DFT results

Compound  System  Functional  Remark  Result
Ir(100) with adsorbed NH₃  -  rev-vdW-DF2  this method missed its lab check  adsorption energy (negative if bound) -1.39 eV
SiH3(NMe2) adsorbed on bare 4H-SiC(11-20)  molecular adsorption, coverage 0.93 nm⁻²  r2SCAN+rVV10  this method missed its lab check; at best metastable, as a reacted form is lower in r2SCAN+rVV10  adsorption energy (negative if bound) -1.76 eV
CH₄ adsorbed on the clean Nb(110) surface  molecular adsorption, coverage 0.81 nm⁻²  rev-vdW-DF2  the same calculation in r2SCAN+rVV10 missed its lab check  adsorption energy (negative if bound) -0.11 eV
SiI₃N(C(CH₃)(NCH₃))(CH₃) on the Ni/Si-terminated (010) surface of NiSi (axes b < a < c)  -  optB88-vdW//rev-vdW-DF2  the same calculation in rev-vdW-DF2 missed its lab check; a lower, chelated state may have been missed  adsorption energy (negative if bound) -2.01 eV; formation energy (against CH4(g), NH3(g), SiH4(g), HI(g) and H2(g)) -0.32 eV
adsorbed O₂ on a bare β-Si₃N₄ (101̄0) surface  molecular adsorption, coverage 0.76 nm⁻²  rev-vdW-DF2//r2SCAN+rVV10  not checked against measurements; a bond of the surface opens  adsorption energy (negative if bound) -4.29 eV
AlEt3 adsorbed on bare bixbyite Y2O3(111)  molecular adsorption, coverage 0.52 nm⁻²  rev-vdW-DF2//r2SCAN+rVV10  not checked against measurements; counts from the monomer, though the vapour can be largely dimers  adsorption energy (negative if bound) -2.85 eV
CoCp(CO)2 adsorbed on Si-terminated CoSi2(111) precovered with 3.4 (Cp) per nm²  1.49 nm² cell  optB88-vdW//rev-vdW-DF2  the same calculation in rev-vdW-DF2 missed its lab check on clean surfaces; the search may have missed a lower arrangement of the layer  adsorption energy (negative if bound) -0.84 eV
SiH2(NHtBu)2 adsorbed on hydroxylated rutile SnO2(110), with 4.7 terminal OH and 4.7 bridging OH per nm²  molecular adsorption, coverage 0.58 nm⁻²  r2SCAN+rVV10  not checked against measurements; depends on the slab's thickness; at best metastable, as a reacted form is lower in r2SCAN+rVV10  adsorption energy (negative if bound) -0.92 eV
MoO₂Cl₂ on GaAs(100) (2×2) with As dimers each bearing a single H  molecular adsorption, coverage 0.78 nm⁻²  ωB97M-V//r2SCAN+rVV10  not checked against measurements  adsorption energy (negative if bound) -0.88 eV
Si₃H₈ adsorbed on the Si-terminated (101̄2) face of NbSi₂ after preadsorption of 3.9 N(CH₃)₂ species per nm²  slab cell with a surface area of 1.53 nm²  RPBE//rev-vdW-DF2  the same calculation in rev-vdW-DF2 missed its lab check on clean surfaces; an adsorbed state may be short-lived; it may split as it lands  adsorption energy (negative if bound) 0.40 eV
NH₃ on Ru(101̄5) with 1.2 dmpd nm⁻² preadsorbed  1.69 nm² cell, dmpd: 2,4-dimethylpentadienyl  r2SCAN+rVV10//rev-vdW-DF2  the same calculation in rev-vdW-DF2 missed its lab check on clean surfaces  adsorption energy (negative if bound) -1.34 eV
Hf(NMe2)4 adsorbed on Ge(111), with one H on each top Ge atom  coverage 0.80 per nm², intact  HSE06-D3//r2SCAN+rVV10  not checked against measurements  adsorption energy (negative if bound) -0.78 eV
hydroxylated monoclinic HfO₂(001) (7.6 bridging OH per nm²) with adsorbed Si₂Cl₆  molecular adsorption, coverage 0.95 nm⁻²  RPBE-D3//r2SCAN+rVV10  not checked against measurements; partly dissociated, with a bond stretched by over 18%  adsorption energy (negative if bound) -1.52 eV
MoBr₄ on Mo(110) with 10.7 preadsorbed NH per nm²  slab cell with a surface area of 1.12 nm²  rev-vdW-DF2  this method missed its lab check on clean surfaces; an adsorbed state may be short-lived  adsorption energy (negative if bound) -3.16 eV
Zr(NMe2)4 adsorbed on a free monolayer of WSe2  coverage 0.66 per nm², intact  ωB97M-V//r2SCAN+rVV10  not checked against measurements  adsorption energy (negative if bound) -0.93 eV
Co(acac)2 adsorbed on Co/Si-terminated CoSi(100) precovered with 10.2 H per nm²  1.56 nm² cell, acac: acetylacetonate  r2SCAN+rVV10//rev-vdW-DF2  the same calculation in rev-vdW-DF2 missed its lab check on clean surfaces; the slab's lower magnetic state isn't used; may be bound too weakly, as this method favours another spin  adsorption energy (negative if bound) -1.48 eV; change in adsorption energy from the clean surface (positive if weaker) 1.33 eV